Computed values

Q: What does HSEsol give for Br substituting for S (Br_S) (site 1 of 2) in a sheet of ZrTiSnS6 (on 1 of 24 sublattice sites)?
A: The calculated widest gap near the Fermi level is 1.017 eV and the largest spin moment on one atom is 0.205 μB.